| formula | space group | case | functional | remark | result |
|---|---|---|---|---|---|
| WZr6Sb2 | P-62m, #189 | - | OFR2 | - | D(E) averaged from about 0.2 eV below to about 0.2 eV above EF 0.774 states/eV per atom |
| Mo2W3N5 | Cm, #8 | biaxially strained by +1% in the (001) plane | WC | - | D(E) averaged from about 0.2 eV below to about 0.2 eV above EF 0.535 states/eV per atom |
| BiMnCa2O6 | C2/m, #12 | -2.4% axial strain in the [010] direction | r2SCAN meta-GGA | - | D(E) averaged from about 0.2 eV below to about 0.2 eV above EF 0.187 states/eV per atom; spin polarisation in the vicinity of the Fermi level 5.07 %; maximum spin magnetic moment on a single atom 2.913 μB; strain energy Es 4.659 meV/atom; applied uniaxial stress (σ > 0 for tension) -4.761 GPa |
| SrPd2O6 | P-31m | - | rSCAN | - | D(E) averaged from about 0.2 eV below to about 0.2 eV above EF 1.081 states/eV per atom |
| RhNi5MnTa | Pmmm, #47 | +1.6% axial strain in the [010] direction | MS1 | - | D(E) averaged from about 0.2 eV below to about 0.2 eV above EF 0.589 states/eV per atom; spin polarisation in the vicinity of the Fermi level -36.52 %; maximum spin magnetic moment on a single atom 3.825 μB; strain energy Es 2.438 meV/atom; applied uniaxial stress (σ > 0 for tension) 3.693 GPa |
| Pt6CrV | P4/mmm, #123 | biaxially strained by +1.5% in the (001) plane, cell otherwise fixed | BEEF-vdW | - | D(E) averaged from about 0.2 eV below to about 0.2 eV above EF 1.078 states/eV per atom; spin polarisation in the vicinity of the Fermi level 50.10 %; maximum spin magnetic moment on a single atom 3.258 μB; strain energy Es 8.853 meV/atom; average of the two in-plane principal stresses (tension taken as positive) 6.156 GPa |
| PdTe5 | C2/m | +2% biaxial strain in the (001) plane, other dimensions held | DFT (PBEsol) | doubtful: it relaxed to a cell whose proportions differ from the given one's by over 8% | D(E) averaged from about 0.2 eV below to about 0.2 eV above EF 0.257 states/eV per atom; strain energy Es 7.527 meV/atom; average of the two in-plane principal stresses (tension taken as positive) 2.142 GPa |
| AlNb4Ti5 | P4/mmm, #123 | in the Ti5W4Al lattice | HSE12 | - | D(E) averaged from about 0.2 eV below to about 0.2 eV above EF 1.117 states/eV per atom |
| IrBaGeO6 | P312, #149 | - | revTPSS | - | D(E) averaged from about 0.2 eV below to about 0.2 eV above EF 0.385 states/eV per atom; spin polarisation in the vicinity of the Fermi level 50.49 %; maximum spin magnetic moment on a single atom 1.349 μB |
| Pt4MnY2As3 | P-4m2, #115 | in the Y2MnNi4As3 lattice | HSE06 hybrid DFT | - | D(E) averaged from about 0.2 eV below to about 0.2 eV above EF 0.352 states/eV per atom; spin polarisation in the vicinity of the Fermi level 7.67 %; maximum spin magnetic moment on a single atom 3.790 μB |
| InPd4 | Imma, #74 | - | HSE06 hybrid DFT | - | D(E) averaged from about 0.2 eV below to about 0.2 eV above EF 0.424 states/eV per atom |
| RuTiTa6 | I4/mmm, #139 | - | SCAN+rVV10 | - | D(E) averaged from about 0.2 eV below to about 0.2 eV above EF 1.002 states/eV per atom |